Calculated properties

Task: estimate the DFT-HSE06 result for ScGe2SbSeS4 [Cm, No. 8] (remark: doubtful: the cell and its end members may not have kept one structure).
Answer: mixing energy relative to ScGe2SbSe5 and ScGe2SbS5 in the Cm structure 5.221 meV per atom

Task: estimate the RPA@r2SCAN result for ScGe2SbSe2S3 [Cm] (remark: doubtful: the cell and its end members may not have kept one structure).
Answer: mixing energy relative to ScGe2SbSe5 and ScGe2SbS5 in the Cm structure 10.30 meV per atom